Relaxed structures from a DFT study of these cases:
- bulk wurtzite Al0.67Sc0.33N; ordered alloy with zigzag chains of the rarer cation, stress-free
- bulk bcc Mo; stress-free
- a shorted capacitor of wurtzite Al0.67Sc0.33N (0001) between Mo(110) electrodes; 8 cation planes thick, ordered alloy with zigzag chains of the rarer cation, bcc Mo strained to fit the film, abrupt single-domain model

They can include metastable forms, forms that only their symmetry keeps from distorting, and reference structures, such as a clean host or a free molecule. Many lattices were held, and may come from another functional. Learned potentials proposed many of the starting structures, and made any amorphous part.

A periodic stack of film and electrode (48 Al, 60 Mo, 71 N and 24 Sc atoms), relaxed in r2SCAN+rVV10 with its third lattice vector free:
203
Lattice="5.6364 0 0 -2.8182 14.7152 0 -2.6861 -0.3412 31.4371" pbc="T T T"
Al -0.31 3.242 -0.001
Al -0.18 6.534 0.028
N 2.759 1.808 1.815
N -0.096 3.089 1.842
N 2.893 11.644 1.814
N 0.047 12.85 1.795
N -0.05 6.636 1.901
N 2.759 7.959 1.879
N 5.341 0.014 2.063
N 2.474 4.865 2.11
N -0.246 9.768 2.066
Sc -0.995 14.662 2.249
Sc 1.866 9.811 2.281
Sc -1.07 4.886 2.361
Al 1.79 13.021 2.446
Al 4.514 1.667 2.481
Al 1.679 3.191 2.481
Al 1.708 6.552 2.511
Al -1.084 8.095 2.454
Al -1.007 11.46 2.463
N 4.447 1.766 4.345
N -1.156 7.999 4.338
N -1.124 11.569 4.328
N 1.688 12.903 4.316
N 1.615 3.071 4.352
N 1.65 6.657 4.385
N 1.909 -0.043 4.454
N 1.929 9.795 4.478
N -0.955 4.877 4.55
Sc -0.174 -0.02 4.794
Sc -0.16 9.778 4.797
Al 2.673 1.628 4.928
Sc 2.594 4.861 4.851
Al -0.137 6.556 4.948
Al 2.705 8.116 4.925
Al 2.73 11.464 4.921
Al -0.093 13.016 4.92
Al -0.154 3.198 4.955
N 2.754 1.734 6.809
N -0.067 3.098 6.835
N -0.058 6.655 6.833
N 2.771 8.014 6.809
N 2.789 11.573 6.802
N -0.031 12.911 6.801
N -0.272 -0.026 6.97
N 2.531 4.87 7.046
N -0.264 9.786 6.976
Sc 1.801 -0.047 7.338
Sc -1.015 4.881 7.334
Sc 1.816 9.8 7.32
Al 4.537 1.63 7.403
Al 1.72 3.174 7.41
Al 1.73 6.576 7.403
Al -1.087 8.123 7.401
Al -1.07 11.463 7.4
Al 1.745 13.013 7.405
N 4.46 1.731 9.283
N 1.645 3.072 9.287
N 1.654 6.677 9.286
N -1.166 8.021 9.282
N -1.155 11.565 9.285
N 1.662 12.909 9.291
N 1.879 -0.041 9.495
N 1.892 9.794 9.476
N -0.938 4.877 9.562
Sc -0.205 -0.038 9.842
Sc 2.572 4.873 9.754
Sc -0.191 9.795 9.817
Al 2.689 1.634 9.9
Al -0.127 3.153 9.874
Al -0.119 6.6 9.872
Al 2.698 8.122 9.893
Al -2.931 11.466 9.902
Al -0.117 12.999 9.907
N 2.768 1.749 11.773
N -0.045 3.073 11.757
N -0.037 6.68 11.756
N 2.776 8.009 11.77
N -2.855 11.564 11.783
N -0.04 12.897 11.787
N -0.287 -0.023 12.004
Sc -0.998 4.877 12.047
N 2.54 4.87 11.956
N -0.272 9.78 11.972
Sc 1.815 -0.038 12.319
Sc 1.812 9.79 12.328
Al -1.105 1.659 12.403
Al 1.724 3.18 12.371
Al 1.737 6.568 12.359
Al -1.088 8.109 12.387
Al -1.08 11.456 12.408
Al 1.734 12.996 12.409
N 1.652 6.643 14.233
N -1.204 1.808 14.279
N 1.63 3.095 14.25
N -1.175 7.974 14.263
N -1.148 11.548 14.284
N 1.665 12.893 14.282
N 1.898 -0.027 14.462
N 1.893 9.779 14.49
Sc 2.638 4.863 14.702
Sc -0.211 -0.018 14.782
Sc -0.198 9.771 14.849
Al 2.665 1.656 14.936
Al -0.113 3.183 14.91
Al -0.106 6.56 14.864
Al 2.685 8.085 14.905
Al -2.921 11.469 14.922
Al -0.113 13 14.907
N 2.568 4.855 16.74
N -0.06 6.607 16.715
N 2.713 1.772 16.823
N -0.077 3.121 16.777
N -2.875 7.96 16.772
N -2.812 11.589 16.804
N -0.027 12.886 16.772
N -0.335 -0.003 16.868
N -0.263 9.748 16.994
Sc 1.755 -0.06 17.387
Al -1.129 1.646 17.418
Al 1.718 3.285 17.43
Sc -1.033 4.882 17.415
Al 1.743 6.454 17.368
Al -1.084 8.066 17.423
Sc 1.845 9.779 17.354
Al -3.883 13.04 17.408
Al -1.024 11.442 17.456
Mo -0.245 9.75 19.77
Mo -1.044 -0.033 19.86
Mo 2.711 2.354 19.967
Mo -0.12 2.49 19.959
Mo 0.821 4.921 20.028
Mo 1.698 7.35 20.012
Mo -2.121 12.234 19.968
Mo 0.698 12.281 19.956
Mo -2.099 4.909 20.067
Mo -1.123 7.297 20.064
Mo -3.03 9.76 20.107
Mo 1.715 -0.048 20.154
Mo -3.995 10.993 22.125
Mo -1.124 11.014 22.129
Mo -2.013 1.21 22.166
Mo 0.771 1.205 22.17
Mo -1.08 3.643 22.177
Mo 1.73 3.64 22.187
Mo -2.973 6.097 22.214
Mo -0.151 6.089 22.203
Mo -2.042 8.563 22.176
Mo 0.736 8.56 22.187
Mo -3.03 13.453 22.162
Mo -0.161 13.452 22.165
Mo -1.096 -0.019 24.388
Mo 1.704 -0.025 24.41
Mo -0.15 2.429 24.42
Mo 2.674 2.416 24.419
Mo -2.02 4.877 24.439
Mo 0.811 4.881 24.416
Mo -1.121 7.318 24.411
Mo 1.702 7.333 24.403
Mo -3.009 9.789 24.372
Mo -0.203 9.781 24.386
Mo -2.075 12.229 24.375
Mo 0.721 12.239 24.381
Mo 0.8 1.192 26.648
Mo -0.094 6.107 26.629
Mo -2.089 8.554 26.594
Mo 0.725 8.562 26.567
Mo -4.01 11.028 26.552
Mo -3.044 13.439 26.621
Mo -0.205 13.45 26.596
Mo -2.004 1.194 26.666
Mo 1.785 3.637 26.675
Mo -1.027 3.667 26.67
Mo -2.924 6.112 26.665
Mo -1.187 10.999 26.657
Mo 1.632 0.074 28.73
Mo -3.36 9.987 28.673
Mo -2.759 2.335 28.844
Mo 1.059 4.824 28.803
Mo -0.981 7.262 28.76
Mo -2.097 12.224 28.801
Mo -1.134 -0.215 28.854
Mo -0.105 2.459 28.897
Mo -2.004 4.939 28.86
Mo -3.913 7.501 28.889
Mo 0.528 12.222 28.933
Mo -0.529 9.58 28.954
N 1.591 1.512 30.549
N -3.728 11.285 30.522
N -1.28 2.657 30.712
N -0.922 12.579 30.697
N -1.122 6.306 30.753
N -3.842 7.645 30.951
N 1.88 4.577 31.125
N -0.691 9.48 31.192
N -3.648 14.327 31.219
Sc 2.741 -0.278 31.304
Sc -0.207 4.498 31.348
Sc -2.798 9.411 31.292
Al -0.115 1.298 31.394
Al 0.009 7.737 31.428
Al 0.114 11.142 31.407
Al -2.74 12.705 31.377
